Calculated properties

| formula | symmetry | case | theory | bulk modulus [GPa] |
|---|---|---|---|---|
| Zr2SiN4 | Imma | - | PET-OMat-S (machine-learned potential) | 188 |
| La3NbO7 | Cmmm | - | SevenNet-0 (machine-learned potential) | 134 |
| Cu2GaInO4 | P-3m1 | - | PBEsol | 146 |
| CoCu | P4/nmm | - | PBE | 162 |
| Li2TiF6 | P42/mnm | on the lattice of Li2MnF6 | PET-OMat-S+D3(BJ) (machine-learned potential) | 66 |
| TiSi2C3 | I-4m2 | - | PBE | 191 |
| Ag3Hg | Pm-3m | - | PBE | 83 |
| Sc3AlN4 | P3m1 | lattice fixed to that of In3AlN4 | MACE-MPA-0 (machine-learned potential) | 93 |
| MnNi2Ge | Fm-3m | lattice fixed to that of MnNi2Sb | MACE-MPA-0 (machine-learned potential) | 74 |
| Fe2Pt3Ni3 | P-4m2 | - | MACE-MPA-0 (machine-learned potential) | 217 |
| Hf2Zr3TiN6 | P3m1 | - | PET-OMAD-S (machine-learned potential) | 249 |
| SrCaZr2O6 | P4/mmm | - | rigid-ion Morse (force field) | 184 |
| CrCoCuPb | F-43m | - | MACE-MPA-0 (machine-learned potential) | 107 |
| In4P3As | Cm | - | PET-OMAD-S (machine-learned potential) | 62 |
| SnSi4C5 | R3m | - | PET-MAD-S 1.6 (machine-learned potential) | 193 |
| BaNi4PbSi2 | P-6m2 | - | SevenNet-0 (machine-learned potential) | 68 |